Simulation summary

Task: estimate the r2SCAN with the gap of HSE06, with independent particles result for GaSiO3 in P-31m.
Answer: highest principal long-wave refractive index 1.81 and energy of the single oscillator that stands for its dispersion 9.8 eV

Task: estimate the HSE06 result for Ca2AlPN4 in P21/m.
Answer: formation energy -1.2 eV/atom

Q: What does r2SCAN+U give for Cr8O21 in P1?
A: The shear modulus is 17 GPa and the Young's modulus is 41 GPa.

Task: estimate the r2SCAN+U result for V4Mo2O13 in P1.
Answer: volume 12 Å³/atom